| crystal | symmetry | theory | surface energy per unit area [J m⁻²] |
|---|---|---|---|
| Fe12Ga5GeV6(150) surface | Cmmm, #65 | r2SCAN | 2.34 |
| AlHfMgO6Sc(10-17) surface | R3, #146 | r2SCAN | 1.59 |